isolated slab with 8 metal-atom layers built from bulk ferroelectric Pca21 HfO2 in the (101) orientation, polar axis ∥ c, double-sided HF adsorption at 3 per 36 Å² per face by PBEsol on r2SCAN+rVV10 geometries (remark: not checked against measurements; it may have no barrier to the lower form; sensitive to the arrangement of H; only metastable) -> E_vac(P+ face) − E_vac(P− face) -2.25 eV